Formula; Space group; Functional; Remark; ΔHf [eV atom⁻¹]; expt.
IrPt3Ge4; Pm; DFT (PBE); -; -0.4; -
ReAg; Pm-3m; DFT (PBE); -; 1.2; -
AlCo; Cm; SevenNet-0 (machine-learned potential); -; -0.5; AlCo (Pm-3m): formation enthalpy = -108 kJ/mol
VPd2Pb; Fm-3m; revPBE; "not the ground state; doubtful: it includes the strain energy of another functional's geometry"; 0.0; -
Si3Sn; Fmm2; DFT (PBEsol); -; 0.2; -
GeSn2SiO8; Cmm2; DFT (PBEsol); -; -2.0; -
BFeLi2O4; Pc; PBE+U; -; -2.3; -
Ti5SiC6; P31m; DFT (PBEsol); -; -0.4; -
Al2NP; R-3m; TPSS; doubtful: it includes the strain energy of another functional's geometry; -0.5; -
Janus SSeSn; -; r2SCAN+D3(BJ); -; -0.5; -
AlGe2S5Sb; P3m1; DFT (LDA); -; -0.6; -
CoMnSSe; P-6m2; MACE-MPA-0 (machine-learned potential); -; -0.3; -
O2PbSn; P4mm; DFT (LDA); -; -1.4; -
Ca2O6ReTi; Fm-3m; DFT (PBEsol); -; -2.6; -
Al4Co; I4/m; revPBE; doubtful: it includes the strain energy of another functional's geometry; -0.1; Al4Co (γ): formation enthalpy = -161 kJ/mol, or -0.334 eV/atom
beta-NaFeO2-type GaLiS2; -; PET-OMAD-S+D3(BJ) (machine-learned potential); -; -1.1; -